DFT results

bare tetragonal SrTiO3(001), TiO2-ended, ordered monolayer of the sulfonic acid C4H10O3S (R-SO3H → RSO3* + H*, R = butyl, H* on a surface anion), 2.2 × 10¹⁴ molecules/cm², 2 per cell by r2SCAN+rVV10 on rev-vdW-DF2 geometries (remark: not checked against measurements) → per-molecule reaction energy ΔE$_{r}$ (from the uncoated surface and gaseous reactant, ΔE$_{r}$ < 0 favorable) -3.30 eV
ScAl$_{3}$ (space group Pm-3m, #221), L12 structure, confined uniaxial strain perpendicular to (110), laterally clamped cell by PBEsol (remark: not checked against measurements; in r2SCAN an instability sets in before the peak) → ideal strength under uniaxial strain (first maximum of the true stress) 15.5 GPa, engineering strain at the peak of the tensile stress–strain curve 36 %
β-Si3N4 (space group P63/m), B on Si's site next to Si on N's site, charge +1, spin 1/2, on the N site with 3 Si at a mean 1.73 Å, about C1 symmetry, nucleus: N with 1 B at 1.55 Å and 2 Si at 1.74 to 1.75 Å, 2.54 Å from the atom with the most spin by HSE06 → spin-up minus spin-down p occupation in the atom's PAW sphere 0.079 electrons
aluminum vacancy near the interface of (0001)-oriented Al$_{0.25}$Ga$_{0.75}$N with Al$_{2}$O$_{3}$, 4.1 Å deep in Al$_{0.25}$Ga$_{0.75}$N from interface 2, the N-polar (000-1) face of Al$_{0.25}$Ga$_{0.75}$N in contact with Al$_{2}$O$_{3}$, 4-fold N coordinated by HSE06 (remark: one site in one model; a metastable level; a broken-symmetry spin state; this method missed its lab check) → ε$_{vert}$(+1→0) − E$_{VBM}$(Al$_{0.25}$Ga$_{0.75}$N) 1.31 eV, ionic relaxation energy in charge state 0 after a vertical transition from charge state +1 0.43 eV, ε$_{vert}$(0→+1) − E$_{VBM}$(Al$_{0.25}$Ga$_{0.75}$N) 0.37 eV, ionic relaxation energy in charge state +1 after a vertical transition from charge state 0 0.51 eV, ΔQ between the relaxed geometries of charge states +1 and 0 1.7 amu^½ Å
amorphous GeSe2, reaction Ge-Se + HBr → Ge-Br + H-Se of one molecule with one Ge-Se bond, at one 2.44 Å bond picked for a low product, with the attacked Ge bonded to 2 Se, and the leaving Se to 2 Ge at an angle of 94° to the bond by r2SCAN+rVV10 (remark: barely checked against measurements; a learned potential made the glass; probably about 0.2 eV too low, to judge by coupled cluster on molecules; leaves out any barrier to the bond's final parting) → ΔE‡ (relative to the separated gas molecule and glass) 0.27 eV, activation energy E$_{a}$ from the lowest-energy pre-reaction state at the bond 0.37 eV
cation–anion co-doped tetragonal HfO$_{2}$ (P42/nmc) with Al on 3.12% of cation sites and H on 1.56% of anion sites, 0 GPa, Hf$_{31}$AlO$_{63}$H quasirandom supercell, single configuration by PBEsol (remark: not checked against measurements; the tetragonal cell is distorted, and is tetragonal only on average) → shortest pseudocubic lattice parameter 5.041 Å, intermediate pseudocubic lattice parameter 5.067 Å, longest pseudocubic lattice parameter 5.189 Å
the reaction MoF6* → MoF5* + F* on Si-terminated Mo3Si(110) precovered with 8.9 Si per nm², 1.35 nm² cell by harmonic transition-state theory on r2SCAN+rVV10//rev-vdW-DF2 (remark: the same calculation in rev-vdW-DF2 missed its lab check on clean surfaces' barriers; may be too fast, as any rise to the separated fragments isn't counted; further bonds break past the saddle) → base-10 logarithm of the forward reaction rate constant in s⁻¹ at 200 °C 8.1, base-10 logarithm of the forward reaction rate constant in s⁻¹ at 300 °C 8.8, base-10 logarithm of the forward reaction rate constant in s⁻¹ at 400 °C 9.3, log10 of the fraction of gas-phase collisions with the surface that lead to reaction at 300 °C 0.0
Si(100)-(2×1) with the dangling bond of every dimer atom saturated by one F, N atom (in C8H24N4Ta; bonded to 2 C and Ta; N-C 1.45 Å, N-Ta 2.00 Å; one of 2 alike) of reacted Ta(NMe2)5 (split into C8H24FN4Ta (with F from the slab, with no bond to the surface) and C2H6N (on Si)), adsorption density 0.85 nm⁻² by r2SCAN ΔSCF on r2SCAN+rVV10 geometries (remark: not checked against measurements; other products may be lower) → core-level N 1s binding-energy shift relative to N bonded to 2 C and Ta in gaseous Ta(NMe2)5, a mean over 5 such atoms 0.79 eV, initial-state part of the N 1s shift relative to N bonded to 2 C and Ta in gaseous Ta(NMe2)5, a mean over 5 such atoms 1.61 eV, ΔE$_{FS}$(N 1s) relative to N bonded to 2 C and Ta in gaseous Ta(NMe2)5, mean over 5 such atoms -0.82 eV
GaAs, P$_\text{As}$ center, neutral charge state by PBEsol (partly with r2SCAN force constants) + T-matrix (remark: not checked against measurements) → lowest resonance frequency of phonon scattering from scattering phase shifts, sharp and broad resonances alike 3.2 THz
2 × 1 H-covered (001) surface of cubic 3C-SiC, neutral O atom on C's site, surface cell area 1.52 nm² by HSE06-D3(BJ)//r2SCAN+rVV10 (remark: r2SCAN+rVV10 missed its lab check; includes a rearrangement of the surface) → segregation energy from layer 8 to the first subsurface layer (negative if favourable) -0.85 eV, segregation energy from the eighth atomic layer to the fourth atomic layer (between the dimer rows) (negative if favourable) 0.13 eV, segregation energy from the eighth atomic layer to the fourth atomic layer (under a dimer row) (negative if favourable) 0.25 eV, E$_{seg}$(8→6) (negative = favourable) 0.01 eV
CO(ads) on NbSi$_{2}$(10-12) with Si termination and a precoverage of 13.7 Si/nm², 1.53 nm² surface supercell by optB88-vdW//rev-vdW-DF2 (remark: the same calculation in rev-vdW-DF2 missed its lab check on clean surfaces; the surface itself rearranges; the layer has a lower arrangement that the search missed) → adsorption energy, with more negative values meaning stronger binding -1.14 eV, ΔE$_{ads}$ relative to the clean surface (positive = weaker adsorption) 0.23 eV
selenium-doped cubic BN (space group F-43m), 3.12% N-site substitution, 2.7×10²¹ cm⁻³, neutral dopants in a periodic supercell, undoped r2SCAN lattice parameters, without SOC by r2SCAN (remark: the same calculation in HSE06 missed its lab check; the Fermi level is uncertain) → Fermi level relative to the valence band maximum 5.261 eV
amorphous In-Ga-Zn oxide (In:Ga:Zn = 2:1:2), O atom (bonded to 2 In and 2 Ga at 1.89 to 2.48 Å), defect-free, quenched sample 7 by LAK on r2SCAN geometries (remark: such values missed their lab check; a learned potential made the glass) → nuclear quadrupole coupling constant C_Q of ¹⁷O 1.83 MHz
the reaction SiH3N(CH3)2* → N(CH3)2* + SiH3* on Ni/Si-terminated NiSi(111) precovered with 0.6 iPr-dad per nm², 1.54 nm² cell, iPr-dad: 1,4-diisopropyl-1,4-diazabutadiene by r2SCAN+rVV10//rev-vdW-DF2 (remark: the same calculation in rev-vdW-DF2 missed its lab check on clean surfaces' barriers; an adsorbed state may be short-lived) → activation energy (E$_{a}$) relative to the adsorbed reactant state 0.01 eV
β-PbF$_{2}$ (111) facet, reaction Pb* + F* + C2H6(g) → Pb(C2H5)* + HF(g) at a top Pb atom (originally bonded to 7 F), surface unit cell of 1.35 nm² by ωB97M-V//r2SCAN+rVV10 (remark: not checked against measurements; may include a rearrangement of the surface) → reaction energy of ligand uptake 2.25 eV
Sc,Mo-codoped polar orthorhombic HfO$_{2}$ (Pca2₁) with 12.5% Sc and 6.25% Mo on the cation sites, zero stress, single Hf$_{26}$Sc$_{4}$Mo$_{2}$O$_{64}$ SQS, homogeneous polarization switching via Pbcm, O ions crossing the cation planes by PBEsol (remark: not checked against measurements) → ΔE$_{sw}$ (switching barrier) 171.3 meV per formula unit, total energy change on polarization reversal with the dopant configuration frozen -0.1 meV per formula unit, switched charge density along c divided by two (P$_{s}$) 71.5 μC/cm²